Calculated properties

PtAlIn3Ga (I212121) by DFT (r2SCAN) => formation energy per atom -0.33 eV per atom
TiTaAl4 (I-4m2, no. 119) by DFT (r2SCAN) => unit cell dimension a 3.950 Å, length of lattice vector c 24.29 Å
Pd5Ag2Au (Cmmm) by DFT (r2SCAN) => mean nearest-neighbour (NN) distance of gold for a coordination number of 12 2.823 Å
NiTe (R3m, no. 160), (11-20) face, 20.7 Å thick film by optB88-vdW (remark: doubtful: it includes the strain energy of another functional's geometry) => surface formation energy 0.69 J m⁻²
Rh3BSn (I4/mcm, no. 140), (100) face, 5.7 Å thick film by PET-OMAD-S (machine-learned potential) => surface formation energy 1.83 J m⁻²
Ru2Ta2C3 (P-1, no. 2) by HSEsol => calculated bandgap 0.00 eV
Hf2AgCu (P4mm) by hybrid DFT (HSE06) => calculated bandgap 0.00 eV
PtSSe (P-3m1), sheet, 1 layer by r2SCAN+rVV10 => calculated bandgap 1.77 eV
WCoRh7 (Fmm2, no. 42) by DFT (r2SCAN) => mean nearest-neighbour (NN) distance of cobalt for a coordination number of 12 2.667 Å
InGa3As2Sb2 (Cmm2) by PET-OMAD-S (machine-learned potential) => G_Hill 28.13 GPa, Young's modulus (Voigt–Reuss–Hill average) 71.51 GPa, Voigt-Reuss-Hill Poisson ratio ν_VRH 0.271, empirical Vickers hardness estimate 4.248 GPa
Ta4NbC5 (I4/m, no. 87), (001) face, 8.9 Å thick film by hybrid DFT (HSE06) (remark: doubtful) => density of states within about 0.2 eV of the Fermi energy 0.206 states/eV per atom
Ca2WO5 (C2, no. 5) by DFT (r2SCAN) => mean atomic volume 15.1 Å^3/atom
Mg8Ag6Sn, slab model of the (10-11) surface, around 13 Å in thickness, indices relative to the ordered structure's axes, outermost Ag exchanged for Li by hybrid DFT (HSE06) => calculated bandgap 0.00 eV
Ba3Au9Sn2 (C2/m), neutral Ba vacancy (18-fold site), 28-atom cell by DFT-PBEsol => density of states within about 0.4 eV of the Fermi energy 0.384 states/eV per atom
Hf2Zr2N3 (Cm), S substituting for N (site 3 of 6), 1 in 18 by DFT-PBEsol (remark: doubtful) => substitutional energy 2.02 eV
MgLi2SiSeS3 (Cm, no. 8) by PET-OMat-S (machine-learned potential) => mean atomic volume 21.2 Å^3/atom
β-B2O3 (Cmc21, no. 36), (010) face, 4.6 Å thick film by DFT-PBEsol => surface formation energy 0.67 J m⁻² [lab value: B2O3 (phase not stated): mean surface energy = 0.096 J/m² (solid)]
CoPdAu2Sn4 (C2/m, no. 12), (010) face, 6.2 Å thick film by hybrid DFT (HSE06) (remark: doubtful: it includes the strain energy of another functional's geometry) => surface formation energy 0.95 J m⁻²
SrCaCd2P3 (Cm) by DFT (r2SCAN) => formation energy per atom -0.85 eV per atom
VRh3Ga2 (P4/mmm, no. 123) by vdW-DF-C09 (remark: doubtful: it includes the strain energy of another functional's geometry) => formation energy per atom -0.56 eV per atom
Y5Ge3 (P63/mcm, no. 193), Sn at the Ge position, substituted fraction x = 1/12 by SevenNet-l3i5 (machine-learned potential) => substitutional energy 0.28 eV
Ti3RePd10Cu2 (Pmmm) by SevenNet-l3i5 (machine-learned potential) => formation energy per atom -0.33 eV per atom
Co8FeRu5Ni2 (I-42m, no. 121) by PBEsol+DMFT => largest screened d-shell local moment in the paramagnetic phase 1.203 μ_B, max. instantaneous d moment 2.132 μ_B, effective mass enhancement 1.815
Ti2In (P63/mmc) by SevenNet-0 (machine-learned potential) => mean atomic volume 18.5 Å^3/atom
La3Au2Si4 (C2/m, no. 12) by v2-sregTM => density of states within about 0.2 eV of the Fermi energy 0.500 states/eV per atom
WAs2 (C2/m, no. 12), Br at the As position (6-fold site), substituted fraction x = 1/24 by DFT (r2SCAN) => density of states within about 0.4 eV of the Fermi energy 0.429 states/eV per atom
BiInF6 (R-3, no. 148) by DFT-PBEsol => formation energy per atom -2.43 eV per atom
Ni9HfTi8 (P31m, no. 157) by WC (remark: doubtful: it includes the strain energy of another functional's geometry) => mixing enthalpy with respect to P31m NiTi and P31m NiHf 10.38 meV per atom
Sr4LiAg3Te4F4 (I-42m) by PET-MAD-S 1.6 (machine-learned potential) => bulk modulus K 49 GPa
Pt3Cu2 (P4/m, no. 83), (110) face, 17.2 Å thick film by r2SCAN+SOC => work function φ 4.91 eV
ScCuGe (P31m), Al substituting for Ge (next to 3 Cu and 6 Sc), 1 in 9 by r2SCAN+SOC (remark: doubtful: it includes the strain energy of another functional's geometry) => substitutional energy 1.36 eV
CrAs2 (Cmc21) by DFT-PBEsol => mean atomic volume 14.9 Å^3/atom